## amorphous SiO2 with 4.1 OH per nm², reaction [C4H7O2]* + Hf(NMe2)4 → NMe2* + [C4H7O2]Hf(NMe2)3 (Hf(NMe2)4 = tetrakis(dimethylamido)hafnium) at a full inhibitor layer of butanoic acid (bound by nPrCOOH + OH* → C4H7O2* + H2O; 3.4 per nm²), less one molecule per cell,, 1.45 nm² cell
optB88-vdW//r2SCAN+rVV10 results
remark: not checked against measurements; a higher saddle may lie on the way; an unconfirmed saddle; one patch of a glass that a learned potential made; the slab has a lower form
transition-state energy (relative to the separated reactants): -0.08 eV
activation barrier (from the adsorbed state): 1.19 eV

## clean (110) surface of tungsten, reaction [C2H5S]* + HfCl4 → Cl* + [C2H5S]HfCl3* at a full inhibitor layer of diethyl sulfide (bound by Et2S → C2H5S* + C2H5*; 2.7 per nm²), 1.48 nm² cell
rev-vdW-DF2//r2SCAN+rVV10 results
remark: not checked against measurements; an unconfirmed saddle
transition-state energy (relative to the separated reactants): -0.41 eV

## amorphous HfO₂ with 6.7 OH per 100 Å² of surface, reaction HfCl4 → HfCl3* + Cl* at a full inhibitor layer of bis(dimethylamino)dimethylsilane (bound by SiMe2(NMe2)2 + H* → SiC4H12N* + C2H7N; 1.7 per nm²), less one molecule per cell,, 1.19 nm² cell
optB88-vdW//r2SCAN+rVV10 results
remark: not checked against measurements; one patch of a glass that a learned potential made
transition-state energy (relative to the separated reactants): -1.77 eV
activation barrier (from the adsorbed state): 0.29 eV
shift of the transition-state energy by the inhibitor (inhibited less uninhibited surface, each at its best site): 0.24 eV
reaction energy (from the separated reactants to the adsorbed products): -2.11 eV

## hydroxylated m-ZrO₂(1̄11) surface (4.5 bridging OH/nm²), reaction O-[C5H13O2Si]* + MoO2Cl2 → O-MoOCl2(O[C5H13O2Si])* at a full inhibitor layer of trimethoxy(propyl)silane (bound by Si(nPr)(OMe)3 + H* → SiC5H13O2* + CH4O; 2.3 per nm²), 1.33 nm² cell
r2SCAN+rVV10 results
remark: not checked against measurements; from a constrained structure, not a true saddle; the true top may be higher
transition-state energy (relative to the separated reactants): 0.41 eV
activation barrier (from the adsorbed state): 0.77 eV

## amorphous Si3N4 with 4.3 NH2 and 4.3 NH per nm², reaction [C5H7O2]* + Mo(CO)6 → [C5H7O2]Mo(CO)5* + CO at a full inhibitor layer of acetylacetone (enol) (bound by Hacac + NH2* → C5H7O2* + NH3; 3.4 per nm²), less one molecule per cell,, 1.16 nm² cell
rev-vdW-DF2//r2SCAN+rVV10 results
remark: not checked against measurements; an unconfirmed saddle; its edge-sharing tetrahedra may be unusually reactive; one patch of a glass that a learned potential made; the slab has a lower form
transition-state energy (relative to the separated reactants): 0.69 eV
activation barrier (from the adsorbed state): 1.24 eV

## clean (111) surface of copper, reaction [CH3O3S]* + HfCp(NMe2)3 → NMe2* + [CH3O3S]Hf(C5H5)(NMe2)2* (HfCp(NMe2)3 = (cyclopentadienyl)tris(dimethylamido)hafnium) at a full inhibitor layer of methanesulfonic acid (bound by MeSO3H → CH3SO3* + ½ H2; 5.4 per nm²), less one molecule per cell,, 1.48 nm² cell
r2SCAN+rVV10 results
remark: not checked against measurements; an unconfirmed saddle; the reference layer relaxed to a lower form
transition-state energy (relative to the separated reactants): 0.61 eV
activation barrier (from the adsorbed state): 1.47 eV

## clean (110) surface of molybdenum, reaction AcOH → C2H3O* + O* + H* (in which further bonds part too; AcOH = acetic acid), 1.12 nm² cell
rev-vdW-DF2//r2SCAN+rVV10 results
remark: r2SCAN+rVV10 missed its lab check on barriers
transition-state energy (relative to the separated reactants): -1.21 eV

## clean (100)-oriented TiN surface, reaction WF6 → WF6* (between the inhibitors) at a full inhibitor layer of butanethiol (bound by BuSH → C4H9S* + ½ H2; 5.6 per nm²), less one molecule per cell,, 1.78 nm² cell
r2SCAN+rVV10 results
remark: not checked against measurements; the inhibitors move aside, over an unknown barrier; the reference layer relaxed to a lower form; the top may be a constrained point on the way into the layer
transition-state energy (relative to the separated reactants): -0.49 eV
activation barrier (from the adsorbed state): 0.13 eV

## methylated silica glass (SiCOH) with three Si atoms per methyl group (simulation cell Si₃₀C₁₀O₅₅H₃₀), reaction Si-CH3 + H2O → Si-OH + CH4 of one molecule with one Si-CH3 bond, mean over 3 typical bonds
r2SCAN+rVV10 results
remark: barely checked against measurements; the glass is a bond-switching model; probably about 0.2 eV too low, to judge by coupled cluster on molecules
transition-state energy (relative to the free gas and the empty glass): 1.71 eV
activation barrier (from the molecule's lowest state beside the bond): 2.13 eV

## H-covered 4H-SiC(11-20), reaction SiH2(g) + H* → SiH3* (insertion in a surface bond) at a surface Si atom, 1.07 nm² cell
ωB97M-V//r2SCAN+rVV10 with a CCSD(T) cluster correction results
remark: not checked against measurements; a structure isn't fully relaxed
transition-state energy (relative to the separated reactants): -0.66 eV

## amorphous Al₂O₃ with 7.2 OH per 100 Å² of surface, reaction O-H* + Mo(NtBu)2(NMe2)2 → O-Mo(NtBu)2(NMe2)* + HNMe2 (Mo(NtBu)2(NMe2)2 = bis(tert-butylimido)bis(dimethylamido)molybdenum) at a full inhibitor layer of acetylacetone (enol) (bound by Hacac + OH* → C5H7O2* + H2O; 3.6 per nm²), less one molecule per cell,, 1.11 nm² cell
ωB97M-V//r2SCAN+rVV10 results
remark: not checked against measurements; a lower path may exist; one patch of a glass that a learned potential made; the slab has a lower form
transition-state energy (relative to the separated reactants): 0.77 eV
shift of the transition-state energy by the inhibitor (inhibited less uninhibited surface, each at its best site): 2.02 eV

## clean (0001) surface of ruthenium, reaction [CH2O3S]H* + RuO4 → [CH2O3S]ORuO2(OH)* at a full inhibitor layer of methanesulfonic acid (bound by MeSO3H → CH3SO3* + ½ H2; 5.7 per nm²), 1.57 nm² cell
optB88-vdW//r2SCAN+rVV10 results
remark: not checked against measurements
transition-state energy (relative to the separated reactants): -0.20 eV
reaction energy (from the separated reactants to the adsorbed products): -1.72 eV